Simulation summary

Q: What does r²SCAN-D4//ωB97X-D3(BJ) give for the gas-phase dissociative electron attachment e⁻ + W(OMe)4 → W(OMe)3⁻ + OCH3 (remark: not checked against measurements)?
A: The reaction threshold energy from thermochemistry at 0 K is 3.86 eV.